Simulation summary

| Compound | Space group | System | Functional | Remark | Result |
|---|---|---|---|---|---|
| Ag2HgSnS3Se | Cm | - | r²SCAN | - | distance from tin to the closest atom in its first coordination shell 2.423 angstrom; distance from tin to the furthest atom in its first coordination sphere 2.553 angstrom |
| HfSnS2Se2 | Cm, monoclinic | -4.5% uniaxial deformation along [001] | r²SCAN+D3(BJ) | doubtful: two programs disagree under rVV10 | distance from tin to the closest atom in its first coordination shell 2.608 angstrom |
| MgSn5 | P-62m | +2.25% uniaxial strain along [0001] | PBEsol | doubtful: the k-mesh, or the interpolation on it, may be too coarse | distance from tin to the closest atom in its first coordination shell 3.216 angstrom |
| Ag5Sn | C2, monoclinic | - | r²SCAN | - | distance from tin to the closest atom in its first coordination shell 2.940 angstrom; distance from tin to the furthest atom in its first coordination sphere 2.969 angstrom |
| ZnCdSn3O8 | Cm, monoclinic | - | r²SCAN | - | distance from tin to the closest atom in its first coordination shell 2.012 angstrom; distance from tin to the furthest atom in its first coordination sphere 2.111 angstrom |